DFT results

DFT-HSE06 run on diamond cubic silicon (Fd3̄m, No. 227), (Oᵢ–S_Si) defect complex, N↑ − N↓ equivalent to 1 μB at q = +1 and 0 μB at q = 0, higher-lying local minimum at q = 0 finished: trap level Et − Ev (0/1+) = 1.02 eV, trap depth Ec − Et (0/1+) = 0.12 eV
DD-r2SCAN run on 4H-silicon carbide, (V_C–S_C) defect complex, energetically preferred configuration in each charge state (remark: not checked against measurements) finished: trap level Et − Ev (1+/2+) = 1.65 eV, pressure coefficient of the (+2/+1) transition level relative to the valence band maximum = -2 meV/GPa, pressure coefficient of EC − ε(+2/+1) = 5 meV/GPa
DD-RSH-CAM run on tetragonal BaTiO3 (P4mm), Sr on Ti's site (remark: the perfect host is probably unstable at 0 K) finished: trap level Et − Ev (2-/0) = 1.28 eV, trap depth Ec − Et (2-/0) = 3.03 eV
DFT-HSE06 run on wurtzite GaN (P63mc), S on N's site next to interstitial H, net spin 0 μB at charge +2 and 1 μB at charge +1 (remark: one charge is never the lowest (negative U); the pair isn't bound at some charges) finished: trap level Et − Ev (1+/2+) = 2.96 eV, trap depth Ec − Et (1+/2+) = 0.26 eV
HSE06 + a hydrogenic model with r2SCAN's band mass run on rock-salt lead(II) selenide (Fm3̄m, No. 225), Fᵢ (remark: a lower state may be missing; spin-orbit coupling matters here, and is left out; this method missed its lab check) finished: trap level Et − Ev (1-/0) = 0.00 eV, trap depth Ec − Et (1-/0) = 0.72 eV
r2SCAN with HSE06 band edges run on monoclinic hafnia, Re_Hf (remark: spin-orbit coupling matters here, and is left out; less sure for a partly filled d or f shell; the host's gap may be too narrow) finished: trap level Et − Ev (4-/1-) = 4.83 eV, trap depth Ec − Et (4-/1-) = 0.85 eV
DD-r2SCAN run on InGaZnO4 (P2/m), N on O's site next to Si on Ga's site, with its cations ordered, on the O site with 2 Ga + 2 Zn neighbours at a mean 2.03 Å, net spin 0 μB at charge +2 and 1 μB at charge +1, in a metastable form at charge +2 finished: trap level Et − Ev (1+/2+) = 0.36 eV, trap depth Ec − Et (1+/2+) = 3.72 eV
DFT-HSE06 run on corundum (aluminum oxide), Tc_Al, energetically preferred configuration in each charge state (remark: not checked against measurements) finished: trap level Et − Ev (0/1+) = 3.97 eV, pressure coefficient of the (+1/0) transition level relative to the valence band maximum = 4 meV/GPa, pressure coefficient of EC − ε(+1/0) = 47 meV/GPa